Simulation summary

compound & symmetry & system & theory & remark & result \\
\hline
oxygen vacancy with incorporated sulfur near the interface between amorphous La2O3 and the amorphous SiO2 beneath it & - & a-La2O3 side of interface 1, d = 1.8 Å & HSE06 & one site in one model; a metastable level; the glass itself may hold the carrier; the defect moves or rebonds away from this site; includes a wider rearrangement of the stack; an unsure charge correction; its depth differs with its charge; this method missed its lab check & transition level above valence band of amorphous La2O3 (+3/+2) 0.88 eV \\
monoclinic HfO2 & - & nearest-neighbor W_Hf–Ca_Hf pair, charge -2, spin 1, about C1 symmetry, nucleus: Hf with 7 O at 1.97 to 2.30 Å, 3.39 Å from the atom with the most spin & PBEsol on HSE06 geometries & hardly checked against measurements for such a metal; the isotropic part lacks core polarization & isotropic ¹⁷⁷Hf hyperfine coupling a 4.10 MHz; axial ¹⁷⁷Hf hyperfine coupling b (A∥ = a + 2b) 0.59 MHz \\
Pt & Fm-3m & Sb on Pt's site at the 1/2⟨110⟩ 60° dislocation, dislocation with b = 1/2⟨110⟩ lying along ⟨110⟩ in the (111) slip plane, defect–image distance 8.3 Å along the line & GGA-PBEsol & - & distance from Sb to its nearest atom (in the bulk) 2.77 Å; Löwdin charge of Sb (in the bulk) 0.15 e \\
c-Si & - & Tc_Si defect, net magnetization 2 μB (q = +1), 1 μB (q = 0) & r²SCAN & one charge would lose its carrier to a band; such barriers missed their lab check, and real ones can be far lower & classical capture barrier from the configuration-coordinate curves (hole capture at charge 0) 0.18 eV; Marcus capture barrier (hole capture at charge 0) 0.19 eV \\
clean bixbyite Y2O3(111) & - & reaction YCl3* + PEt3(g) → YCl3(PEt3)* at a top Y atom (originally bonded to 5 O), periodic surface cell, 1.94 nm² in area & rev-vdW-DF2//r2SCAN+rVV10 & not checked against measurements; a state may be metastable & reaction energy of the ligand's uptake -0.49 eV \\
zircon-type HfSiO4 & - & nearest-neighbor P_Si–Al_Si pair, charge 0, atom: Al with 4 O at 1.72 to 1.73 Å, part of the defect & PBEsol ΔSCF on r2SCAN geometries & such values missed their lab check, which had only other elements & core-level Al 2p binding-energy shift (relative to Al on Si's site at charge -1) 0.28 eV \\
c-BN & - & Cl_i defect, charge state +1 & r²SCAN & rough, as a distortion around the defect is nearly unstable & stretching force constant between Cl and B (the nearest B) 40.8 eV/Å²; stretching force constant between Cl and N (the 2 nearest N) 15.7 eV/Å² \\
Mg_3 on the (101) surface of α-cristobalite SiO2 bearing 4.9 F atoms per nm² & - & most stable structure that is 3D or stands on the surface & r2SCAN+rVV10 & - & shortest Mg-Mg distance within the cluster 3.21 Å; shortest distance to a surface F atom 3.59 Å; net Bader charge on the cluster 0.07 e; net Hirshfeld spin moment on the cluster 0.0 μB; adhesion energy against the free cluster frozen in this shape (positive if bound) 0.10 eV \\
β-Si3N4(0001) surface with 6.0 NH2 groups and 6.0 NH groups per nm² & - & etch step (*N)2(*NH)SiBr + HF(g) → (*N)2SiBrF···*NH2 (HF adding across the Si-N back bond (to *NH)), simulation box with 1.50 nm² in-plane area & HSE06-D3(BJ)//r2SCAN+rVV10 with a CCSD(T) cluster correction & not checked against measurements & adsorption energy before reaction (negative if bound) -0.75 eV \\
H-covered Ge(001)-2×1 & - & neutral Bi atom on Ge's site, slab model with a 1.28 nm² lateral cell & rev-vdW-DF2//r2SCAN+rVV10 & r2SCAN+rVV10 missed its lab check; includes a rearrangement of the surface & segregation energy from the ninth atomic layer to the top atomic layer (negative if favourable) -0.16 eV \\
SiC & F-43m & Ta on Si's site at the C core of the Lomer edge dislocation, Burgers vector 1/2⟨110⟩, line along ⟨110⟩, glide plane (001), core structure: 5/7 ring, one defect per 12.3 Å of line & dielectric-dependent r2SCAN hybrid on r2SCAN geometries & the same calculation in r2SCAN missed its lab check in Si; the crystal between the cell's cores is strongly sheared & binding energy to the dislocation (positive if they attract, charge +1) 1.36 eV \\
a Si vacancy with added H near the interface of Si3N4 on Si(001) & - & 1.2 Å into the Si from interface 1 & HISS & one site in one model; includes a wider rearrangement of the stack; its rebonding leaves an atom further out short of a bond; not checked against measurements & binding energy (positive if bound) relative to a free H atom (Fermi level at the VBM of Si) 3.44 eV \\
IrAl & Pm-3m & Y_Ir defect & PBEsol on r2SCAN geometries & not checked against measurements; may not be converged with the cell's size & solution energy (against bulk Y and bulk Ir) 3.35 eV \\
non-crystalline Al2O3 layer over a non-crystalline In3GaZn2O8 underlayer & - & O atom (bonded to 1 Zn at 1.95 Å and 3 In at 2.17 to 2.24 Å; 2.7 Å from the defect's centre; 5.6 Å into the amorphous In3GaZn2O8 from the interface) at an O vacancy with added N (charge -1; 6.8 Å into the amorphous In3GaZn2O8 from the interface) in a stack & HSE06 & one small model of the interface; includes a wider rearrangement of the stack & intrinsic-atomic-orbital (IAO) charge of O (ground state) -0.95 e \\
a-GaZnO (Ga:Zn = 2:1) & - & Ga atom (bonded to 4 O; 3.12 Å from the defect) at an O vacancy (charge 0; the missing O was bonded to 2 Ga and 1 Zn; nearest metals Zn at 1.6 Å, Ga at 1.7 Å, Ga at 2.4 Å, Ga at 3.1 Å and Ga at 3.2 Å) & LAK on r2SCAN geometries & such values missed their lab check; a learned potential made the glass & quadrupole coupling C_Q of ⁷¹Ga 17.5 MHz \\
B1 TaC & - & P_Ta defect & r²SCAN & not checked against measurements & isotropic principal value of the elastic dipole (positive if it expands the crystal) -6.4 eV \\
amorphous 10:1:1 indium-gallium-zinc oxide & - & Zn atom (bonded to 3 O; to 4 O without the defect; 3.47 Å from the defect) at an O vacancy with one H 2.6 Å away (charge -1; as H on metal; the missing O was bonded to 3 In; the metals nearest to the vacant site are In at 1.9 Å, In at 2.2 Å, In at 2.3 Å, In at 2.9 Å and Zn at 3.2 Å) & r²SCAN & not checked against measurements; a learned potential made the glass; it may ionize in a larger cell; metals trap two of the electrons, and in HSE06 such forms are almost never as stable as charge +1; without the cell's charged background, about 0.2 eV higher per unit of positive charge; with the core hole its sign may differ & initial-state Zn 1s binding-energy shift (relative to its element's mean in the defect-free film) 0.36 eV; initial-state Zn 1s binding-energy shift (relative to the same atom without the defect) 0.10 eV \\
Al4Sb3As & P-43m & P_Sb defect, chemically ordered alloy & DD-RSH-CAM & - & only stable charge 0.00 e \\
aqueous-phase hydrolysis of the Si-O linkage by H3O⁺ in the SiF3-OSiH3 cluster representing SiO2 & - & plus 4 explicit H2O, etchant conc. 1 M, proceeding associatively & r2SCAN-D4/SMD//B3LYP-D4 & this method missed its lab check; probably too high, as the hydronium must stay beside the bond & Gibbs energy of the reactant complex relative to the separated reactants (25 °C) 25.5 kJ/mol; Gibbs energy of the first transition state relative to the separated reactants (Si-O forms, 25 °C) 38.7 kJ/mol; Gibbs energy of the first intermediate relative to the separated reactants (adduct, 25 °C) 31.6 kJ/mol; Gibbs energy of the second transition state relative to the separated reactants (2 H transfers, 25 °C) 45.5 kJ/mol; Gibbs energy of the second intermediate relative to the separated reactants (adduct, 25 °C) 37.1 kJ/mol; Gibbs energy of the third transition state relative to the separated reactants (Si-O breaks, 25 °C) 45.2 kJ/mol \\
amorphous In-Ga-Zn oxide (In:Ga:Zn = 1:3:6) & - & O atom (bonded to 1 Ga and 3 Zn; 3.29 Å from the defect) at an O vacancy (charge +2; the missing O was bonded to 4 Zn; nearest metals Zn at 2.1 Å, Zn at 2.6 Å, Zn at 2.8 Å, Zn at 2.9 Å and Ga at 3.5 Å) & LAK on r2SCAN geometries & such values missed their lab check; a learned potential made the glass & quadrupole coupling C_Q of ¹⁷O 1.41 MHz \\
bare hexagonal La2O3(0001) & - & ordered monolayer of the thiol C4H10S (R-SH → RS* + H*, R = butyl, H* on a surface anion), 2.99 molecules per nm², 2 per cell & r2SCAN+rVV10 on rev-vdW-DF2 geometries & this kind of calculation missed its lab check; such changes were mostly too negative; includes a rearrangement of the surface & change in work function on coating (the step in the vacuum level, with no band bending) -0.39 eV \\
interstitial O near the interface of amorphous HfO2 on amorphous In2O3 & - & 3.0 Å into the amorphous HfO2 from interface 2, bonded to 3 Hf + 1 O at charge 0, bonded to 3 Hf at charge -2 & HISS & one site in one model; a metastable level in HSE06; the same calculation in HSE06 missed its lab check & transition level above valence band of amorphous In2O3 (0/-1) 2.76 eV; transition level above valence band of amorphous In2O3 (-1/-2) 1.68 eV \\
Pt at the Σ7 (21-30)[0001] symmetric tilt grain boundary in hcp Ru & - & one solute atom per 0.61 nm² & RPBE & only its sign in r2SCAN was checked against measurements; the host has moments that may be an artifact & Rice-Wang change in the work of separation per solute atom (negative if embrittling) (solute left where the cleavage finds it) -0.25 eV \\
MoO2Br2(ads) → MoO2Br(ads) + Br(ads) on Si-terminated tetragonal MoSi2(112), CH3-precovered at 6.5 nm⁻² & - & slab area 1.24 × 10⁻¹⁴ cm² per cell & rev-vdW-DF2 & this method missed its lab check on clean surfaces' barriers; the layer has a lower arrangement that the search missed; the saddle has no imaginary mode on a rigid slab; the surface itself rearranges; the layer rearranges into a higher form than its reference, and a lower one may exist; may include a further rebuilding of the surface & energy of the transition state relative to the gas-phase reactant -1.07 eV; energy of the transition state less that on the clean surface, both relative to the gas 1.87 eV \\